{"formula": "ordered Zr0.25Ti0.75S2", "sg": "R-3m", "xc": "HSE06", "electron effective mass m* [m_0]": 0.29}
{"formula": "VSn2S6", "sg": "R-3", "xc": "HSE06+D3(BJ)", "remark": "without LO-TO splitting", "ω_max(Γ) [cm⁻¹]": 343}
{"formula": "ordered ScTe0.5S0.5", "sg": "P63/mmc", "case": "-1.2% equibiaxial strain in (0001)", "xc": "HSE06", "mean atomic volume [A^3/atom]": 20.4}
{"formula": "MnIrCoGe", "sg": "F-43m", "case": "P = 12 GPa", "xc": "HSE06", "computed energy gap [eV]": 0.00}
{"formula": "K2CaCl4", "sg": "C2/m", "xc": "r2SCAN+D3(BJ)", "formation enthalpy [eV per atom]": -2.52}
{"formula": "ordered Cs1.5Rb0.5LiP", "sg": "Pm", "case": "under uniaxial strain of +1.5% in the [100] direction", "xc": "r2SCAN", "static dielectric constant κ": 13.7}
{"formula": "ordered Mg0.25Hg0.75Se0.25Te0.75", "sg": "R3m", "case": "(0001) biaxial strain, ε∥ = +1.6%, ε⊥ = 0", "xc": "r2SCAN", "average nearest-neighbour interatomic distance [angstrom]": 2.793, "minimum first-shell distance around Hg [angstrom]": 2.694, "maximum distance from Hg to its first-shell neighbors [angstrom]": 2.873}
{"formula": "Al5P3BiSb", "sg": "R3m", "xc": "HSE06", "computed direct gap Eg,dir [eV]": 0.560}
{"formula": "Cd2Sn2NAs3", "sg": "C2", "xc": "PET-OMat-S+D3(BJ) (machine-learned potential)", "remark": "without LO-TO splitting", "ω_max(Γ) [cm⁻¹]": 532}
{"formula": "ordered PbS0.25Se0.5Te0.25", "sg": "R3m", "case": "P = 3 GPa", "xc": "r2SCAN", "lowest Γ-point phonon frequency excluding acoustic modes (imaginary reported as negative) [cm⁻¹]": 39.51}
{"formula": "MnCdSe2", "sg": "R-3m", "xc": "WC", "density of states N(E) averaged over approximately EF ± 0.2 eV [states/eV per atom]": 0.517, "average Fermi velocity [10⁵ m/s]": 3.972, "spin polarisation near the Fermi level [%]": -27.65, "highest spin moment of any atom [μ_B]": 2.484}
{"formula": "PdSe2F", "sg": "C2221", "case": "under uniaxial strain of +3% in the [100] direction", "xc": "r2SCAN-L", "computed energy gap [eV]": 0.00}